Computed values

Crystal, Space group, System, Method, Energy relative to the R3m order with 20% unlike pairs [meV/atom]
Y2ScAlN4, R-3m, R3m order with 40% unlike pairs, DFT-PBEsol, -8.292